First-principles data

When ordered Bi₂S₁.₅Se₁.₅ (space group C2/m, #12) is calculated with PBE+D3 (remark: doubtful: it includes the strain energy of another functional's geometry), the heat of formation is -0.43 eV/atom.